Computed values

Crystal  Space group  System  Theory  Remark  Result
amorphous Ga2O3  -  O atom (bonded to 3 Ga; 3.46 Å from the defect) at an O vacancy (charge 0; the missing O was bonded to 4 Ga; nearest metals Ga at 1.5 Å, Ga at 1.8 Å, Ga at 2.3 Å, Ga at 2.3 Å and Ga at 3.4 Å)  HSE06 on r2SCAN geometries  such values missed their lab check; a learned potential made the glass  ¹⁷O quadrupole coupling C_Q (eQV_zz/h) 5.57 MHz
an isolated pair of neutral N and Ti atoms  -  lowest electronic state found, relative to the separate atoms  scalar-relativistic ωB97M-V  not checked against measurements  pair potential V(r) at r = 0.8 Å 61.73 eV; pair potential V(r) at r = 0.9 Å 32.13 eV; pair potential V(r) at r = 1 Å 15.76 eV; pair potential V(r) at r = 1.1 Å 6.408 eV; pair potential V(r) at r = 1.2 Å 0.930 eV; pair potential V(r) at r = 1.3 Å -2.221 eV
an O vacancy near the interface of SiO2 on GaN(1-100)  -  0.7 Å into the amorphous SiO2 from interface 2, at a site bonded to 1 Ga + 1 Si  HISS  one site in one model; a metastable level in HSE06; not converged with the cell's size; the same calculation in HSE06 missed its lab check  thermodynamic charge transition level ε(+2/+1) referenced to the GaN valence band maximum 2.25 eV; thermodynamic charge transition level ε(+1/0) referenced to the GaN valence band maximum 1.44 eV
hydroxylated monoclinic ZrO₂(1̄11) with 4.5 bridging OH/nm²  -  reaction (O)2Zr(NEtMe)2* + H2O → (O)2Zr(NEtMe)(OH)* + HNEtMe (co-reactant's ligand exchange; following O-H* + Zr(NEtMe)4 → O-Zr(NEtMe)3* + HNEtMe and then O-H* + O-Zr(NEtMe)3* → (O)2Zr(NEtMe)2* + HNEtMe; the grafted Zr is bonded to four O of the surface), in-plane supercell area 1.33 nm²  rev-vdW-DF2//r2SCAN+rVV10  not checked against measurements; the reference surface relaxed to a lower form  binding energy before reaction (negative if bound) -1.24 eV; energy of reaction between isolated reactants and isolated products 0.71 eV; energy change from the separated reactants to the separated products, at the energetically preferred site found -0.43 eV; reaction energy to the adsorbed product state, referenced to the separated reactants, before desorption -1.13 eV; energy needed to release the adsorbed product into the gas phase 1.84 eV
dissociative electron attachment to gas-phase C₂F₅Cl yielding CF₃CFCl⁻ + F  -  parent molecule: chloropentafluoroethane  r2SCAN-D4//ωB97X-D3(BJ)  not checked against measurements  0 K thermochemical limit for the reaction 2.97 eV
Si-rich a-SiN:H with 13 at.% H (Si₅₂N₅₆H₁₆ model)  -  reaction Si-N + HF → Si-F + H-N of one molecule with one Si-N bond, at one 1.78 Å bond picked for a low transition state, with the attacked Si bonded to 3 N and 1 Si, and the leaving N to 3 Si at angles of 103° and 113° to the bond, in the product  r2SCAN+rVV10  the glass is a bond-switching model; the attacked bond doesn't fully break  interatomic distance from the attacked Si center to the leaving-group N 2.15 Å; distance of the molecule's fluorine atom from the attacked silicon atom 1.65 Å; separation between the incoming molecule's F and the transferred H 2.09 Å; d(N_leaving–H_transferred) 1.03 Å
the reaction MoCp(CO)(NO)* → Mo(CO)(NO)* + (Cp)* on Mo(110)  -  -  r2SCAN+rVV10//rev-vdW-DF2  the same calculation in rev-vdW-DF2 missed its lab check; a much lower path may exist; an earlier saddle may be higher; no saddle, and the path may rise further  ΔE_max of the proposed path vs. adsorbed reactant 2.11 eV
two-step (AB) thermal ALD of Rh on single-crystal Rh(111), A = RhCl₃, B = SiH₄  -  doses: 10 Pa for 2 s then 100 Pa for 10 s, with 5 s purges  a mean-field microkinetic model on RPBE//rev-vdW-DF2 (worse than guessing on published processes)  this model missed its lab check; some by-products' volatility is assumed; self-limited growth  net growth per cycle (GPC) of Rh at 200 °C 14 atoms/nm²
interstitial B at the Σ9 (221)[1-10] symmetric tilt grain boundary in fluorite CoSi2  -  1.27 nm² per solute atom  RPBE  not checked against measurements  ground-state-site segregation energy from an interstitial site in bulk CoSi₂ (negative if energetically favourable) -1.31 eV
gas-phase ligand-exchange intermediate (reactants HfI₄ + AlCl₃, products HfClI₃ + AlCl₂I)  -  singlet state, old and new bonds both present  ωB97X-D3(BJ)  -  entropy relative to the separated reactants at 298 K and 1 bar -171.2 J/(mol K); Hf···Cl separation in the additional bonding contact between the reactants 2.70 Å; Hf-Cl MBO (additional reactant–reactant bond) 0.42; net charge of the first reactant fragment from Hirshfeld population analysis -0.03 e
alpha-quartz SiO₂  -  aluminum dopant on a silicon site neighboring a germanium dopant on a silicon site, charge 0, spin 1/2, about C1 symmetry, nucleus: Ge with 4 O at 1.71 to 1.80 Å, part of the defect, 1.8 Å from the atom with the most spin  PBEsol on HSE06 geometries  HSE06, which gave the structure, may spread the hole too far; the isotropic part lacks core polarization  isotropic component of the germanium-73 hyperfine tensor 11.7 MHz; anisotropic ⁷³Ge hyperfine coupling constant b (A∥ = a + 2b) 0.19 MHz
carbon-bridged OSG (SiCOH) with bridging CH₂:O = 1:3 (model Si₃₂C₁₆O₄₈H₃₂)  -  one HF molecule, most stable site in a single supercell, center 2.44 Å from the nearest unperturbed host atom, shortest guest–host distance d(H–O) = 1.72 Å  rev-vdW-DF2 on r2SCAN+rVV10 geometries  not checked against measurements; the glass is a bond-switching model  incorporation energy relative to the isolated gas species (negative if bound) -0.54 eV
amorphous InGaZnO4 of low density (5.24 g/cm³)  -  Ga atom (neighbours O at 1.80, 1.86 and 1.88 Å; H at 1.64 Å; nearest metal Zn at 2.98 Å; 1.64 Å from the defect) at an O vacancy holding two H (charge +2; as one H on metal and a hydroxyl; the missing O was bonded to 2 Ga and 1 Zn; nearest metals Ga at 1.7 Å, Ga at 1.9 Å, In at 4.0 Å, Ga at 4.0 Å and Zn at 4.2 Å)  LAK ΔSCF on r2SCAN geometries  not checked against measurements; a learned potential made the glass; without the cell's charged background, about 0.2 eV higher per unit of positive charge  Ga 2p BE shift vs. mean Ga BE of the defect-free film 0.15 eV
gas-phase dissociation Pd(hfac)2⁺ → Pd(hfac) + hfac⁺ (rearranged)  -  hfac: hexafluoroacetylacetonato  ωB97M-V//ωB97X-D3(BJ)  not checked against measurements  dissociation energy (T = 0 K) 3.84 eV
amorphous In-Ga-Zn oxide (In:Ga:Zn = 3:1:1)  -  O atom (neighbours Ga at 1.86 Å (which has 4 O), Ga at 2.06 Å (4 O), In at 2.18 Å (6 O), In at 2.33 Å (6 O); 2.35 Å from the defect) at an O vacancy (charge 0; the missing O was bonded to 1 In and 2 Ga; nearest metals Ga at 1.6 Å, In at 1.7 Å, Ga at 2.4 Å, Zn at 2.6 Å and In at 3.4 Å)  LAK ΔSCF on r2SCAN geometries  not checked against measurements; a learned potential made the glass  O 1s BE shift vs. mean O BE of the defect-free film 0.52 eV
aminated monoclinic HfO2(001), with 3.8 bridging NH2 and 3.8 bridging OH per nm²  -  surface N atom (bonded to 2 H and Hf, and to C of the adsorbate; 1.2 Å above the adsorbate-free surface's top heavy atom) beside intact adsorbed acetic acid, coverage 0.95 per nm²  r2SCAN+rVV10  the surface is metastable, as it has a lower form; at best metastable, as a reacted form is lower; a bond of the surface opens  d(N–H) 1.01 Å; d(N–Hf) 2.48 Å; N–C bond length to the adsorbate 1.49 Å
gaseous B(allyl)Cl2  -  name: (allyl)dichloroborane  ωB97X-D3(BJ)  -  charge on the B atom from Hirshfeld population analysis (HPA) 0.18 e; Hirshfeld fragment charge q(allyl) -0.06 e; net charge on each Cl atom from Hirshfeld population analysis -0.05 e
Si(100)-(2×1) with every dimer capped by one OH and one H, the OH groups aligned on one side of the row  -  Al atom (bonded to H and 2 C, and to O of the surface) of intact adsorbed AlHMe2, adsorbed at a surface density of 0.85 × 10¹⁴ per cm²  HSE06 ΔSCF on r2SCAN+rVV10 geometries  its lab check passed, but had no case like this; its calibration, in a metal, may not carry over  Al 2p3/2 XPS binding energy referred to the vacuum level of the surface before adsorption and calibrated to a single measured peak 77.06 eV
the reaction CHCHCHCO* + O* → CCHCHCO* + OH* on Ru(0001)  -  -  rev-vdW-DF2  -  length of the breaking C-H bond in the transition state 1.48 Å; forming H-O bond distance at the TS 1.30 Å; imaginary frequency of the transition state (magnitude, rigid slab) 1622 cm^-1; q_Bader(ads) at the TS -1.67 e; E_ZPE(TS) − E_ZPE(IS) -0.13 eV
(0001)-oriented wurtzite GaN between short-circuited nitrogen-terminated HfN(111) electrodes  -  8 cation planes thick, rock-salt HfN strained to fit the film, abrupt single-domain model, at the interface that the polarization points away from  r2SCAN+rVV10  not checked against measurements; an electrode reconstructed  surface density of contacts between the film's N and the electrode's Hf 11.4 per nm²; closest N(film)···Hf(electrode) contact 2.16 Å; average N(film)–Hf(electrode) contact distance 2.16 Å; surface density of contacts between the film's Ga and the electrode's Hf 34.2 per nm²; closest Ga(film)···Hf(electrode) contact 3.36 Å; average Ga(film)–Hf(electrode) contact distance 3.37 Å
gaseous Rh(C2H4)⁺  -  triplet, cation of: (ethylene)rhodium  ωB97X-D3(BJ)  -  charge on the Rh atom from Hirshfeld population analysis (HPA) 0.76 e; Hirshfeld charge of the ethene ligand 0.24 e; Hirshfeld spin population on the Rh atom 1.92; Hirshfeld spin population on the ethylene ligand 0.07
gaseous CH3CF2  -  name: 1,1-difluoroethyl radical  r2SCAN-D4//ωB97X-D3(BJ)  not checked against measurements  vertical ionization energy 9.18 eV; vertical photodetachment energy of the anion 1.38 eV
B1 MgO with 8 substitutional Ca on the Mg sublattice per 16-formula-unit supercell  -  single-domain crystal at 0 K modeled by one zero-stress SQS, strain held fixed, space group P1, pseudocubic lattice constants a ≤ b ≤ c  LDA  not checked against measurements; r2SCAN+rVV10 misses the rise in permittivity seen in real (Be,Mg)O films  a-axis relative permittivity between −1 and +1 MV/cm 23.5; field-induced polarization along a at 1 MV/cm (stiffer sense) 1.93 μC/cm²; a-axis stored energy density U at 1 MV/cm for the stiffer polarity 0.95 J/cm³; change in a-axis polarization from 0 to 1 MV/cm for the field polarity with the larger response 2.05 μC/cm²; energy storage density (ESD) at 1 MV/cm in the softer of the ±a directions 1.02 J/cm³
La-doped polar orthorhombic HfO₂ (Pca2₁) with La on 6.25% of cation sites and charge-compensating vacancies on 1.56% of O sites  -  one Hf₃₀La₂O₆₃ quasi-random supercell as a single-domain (111) film, equibiaxial strain of 0%, Voigt axes set with 1 on the long axis and 3 on the polarization vector counted from the fluorite structure  r²SCAN  not checked against measurements  piezoelectric tensor element e33 -1.30 C m⁻²; piezoelectric tensor element e31 -1.91 C m⁻²; piezoelectric tensor element e32 -1.53 C m⁻²; piezoelectric tensor element e15 -0.39 C m⁻²; piezoelectric tensor element e24 0.56 C m⁻²
an extra N atom in amorphous Ta2N  -  in one cell, at the highest saddle of the easiest endless path, with nearby atoms Ta 1.99, Ta 2.13, Ta 2.17 Å away, without zero-point energy  RPBE on rescaled r2SCAN geometries  not checked against measurements; exchange with the host's own atoms wasn't searched, and may be easier; for H in metallic glasses such barriers are mostly above the measured ones; a learned potential made the glass  per-atom permeation barrier relative to gaseous N₂ 0.45 eV; Ea,diff 2.09 eV
SiBr₂ on Si-precovered (17.6 nm⁻²), Si-terminated C54-TiSi₂(111)  -  slab cell with a surface area of 1.36 nm²  optB88-vdW//rev-vdW-DF2  the same calculation in rev-vdW-DF2 missed its lab check on clean surfaces; the surface itself rearranges; the layer rearranges into a lower form than its reference; the layer has a lower arrangement that the search missed; the search may have missed a lower arrangement of the layer  chemisorption or physisorption energy (negative if bound) -3.17 eV
the gas-phase dissociative electron attachment e⁻ + GeH4 → GeH3 + H⁻  -  -  ωB97M-V//ωB97X-D3(BJ)  not checked against measurements  0 K thermochemical limit for the reaction 2.79 eV
Ca₅Pd₆Ge₆  #229  structure optimized with r2SCAN  r2SCAN + SOC + Boltzmann transport with a constant mean free path  not checked against measurements  orbital magnetoresistance with the field perpendicular to the current (three-axis average, field × mean free path = 100 T nm) 2.2 %; orbital magnetoresistance with the field perpendicular to the current (three-axis average, field × mean free path = 1000 T nm) 57 %; longitudinal orbital MR (three-axis average, field × mean free path = 100 T nm) 0.97 %; longitudinal orbital MR (three-axis average, field × mean free path = 1000 T nm) 12 %
silicon dangling bond back-bonded to three nitrogen atoms near the interface of Si₃N₄ on polar GaN faces  -  1.0 Å into the amorphous Si3N4 from interface 2, the N face, (000-1), of GaN against Si3N4, total charge 0, reaction: Si• + HF → Si-F + H  HSE06 + transition-state theory with a kT/h prefactor  one path at one site in one model; the released atom ends up bonded, not free; not checked against measurements  base-10 logarithm of the zero-point-corrected forward rate in s⁻¹ at 125 °C 9.6; base-10 logarithm of the zero-point-corrected forward rate in s⁻¹ at 400 °C 11.2
ordered Ga₀.₁₂₅Al₀.₈₇₅N  #8  nickel interstitial, alloy with an ordered atomic arrangement  r2SCAN with HSE06 band edges  a lower state may be missing; a charge may not be stable  lowest value of q among the stable charge states -2 e
gaseous V(OH)3  -  name: trihydroxovanadium  CCSD(T)//ωB97X-D3(BJ)  not checked against measurements  vertical electron affinity (VEA) 0.26 eV; EA_ad 0.87 eV; vertical photodetachment energy of the anion 1.53 eV
an isolated pair of neutral H and Cr atoms  -  lowest electronic state found, positive if the Cr end is positive  scalar-relativistic r2SCAN  -  permanent dipole moment (PDM) at R = 0.6 Å 0.93 D; permanent dipole moment (PDM) at R = 0.7 Å 1.08 D; permanent dipole moment (PDM) at R = 0.8 Å 1.21 D; permanent dipole moment (PDM) at R = 0.9 Å 1.34 D; permanent dipole moment (PDM) at R = 1 Å 1.46 D; permanent dipole moment (PDM) at R = 1.1 Å 1.62 D